Simulation summary

PBE run on Li₄AgCuSb₂(112̄0) surface in R3m, 4.6 Å thick finished: conduction band minimum below the vacuum level = 2.86 eV